Computed values

crystal, theory, result
film of Pa-3 PdAs2(100) on P4/nmm SnO(001), r2SCAN+rVV10, shortest nearest-neighbour distance across the interface 2.58 angstrom; interfacial dipole energy 1.14 eV
K on CdS(0001), r2SCAN, interfacial energy per unit area (γ_int) -2.07 J m⁻²